1. TiSi2(001) (Strukturbericht C54, clean surface), Cl atom (in Cl3Mo; bonded to Mo, and to Ti of the surface; one of 2 alike) of reacted MoCl5 (split into Cl3Mo (on Si and Ti) and 2 × Cl (on Ti)), adsorption density 0.64 nm⁻²: r²SCAN+rVV10 (remark: the thin slab distorts; the surface is metastable, as it has a lower form; may be in another magnetic state; other products may be lower) internuclear distance of the chlorine-molybdenum bond 2.44 angstrom, length of the Cl-Ti bond to the substrate 2.36 angstrom, height z (z = 0 at the top heavy atom of the adsorbate-free surface) 2.4 angstrom
2. bare Si(111), with adatoms and rest atoms (2×2), Cl atom (in ClMoO2; bonded to Mo) of reacted MoO2Cl2 (split into ClMoO2 (on Si) and Cl (on Si)), coverage 0.65 per nm²: r²SCAN+rVV10 (remark: the real surface's full reconstruction is left out; other products may be lower) internuclear distance of the chlorine-molybdenum bond 2.27 angstrom, height z (z = 0 at the top heavy atom of the adsorbate-free surface) 2.0 angstrom